Al2CO (R-3m)
functional: HSE06
calculated smallest direct gap: 1.760 eV
hole mass (harmonic mean over directions): 0.616 m_e

Ga₇P₅Sb₂ (R3m)
functional: r2SCAN
volume: 22.6 Å³ per atom

SrLa₂Se₂F₄ (I4/mmm)
functional: HSE06
volume: 19.1 Å³ per atom

Cd₆SSe₅ (P3m1)
functional: r2SCAN
lowest optical phonon at the zone centre (negative if imaginary): 21.79 cm⁻¹
mean lattice thermal conductivity at 300 K: 6.353 W/(m K)
lattice thermal conductivity across the c axis at 300 K: 6.757 W/(m K)
mean lattice thermal conductivity at 300 K with a single isotope of each element: 6.479 W/(m K)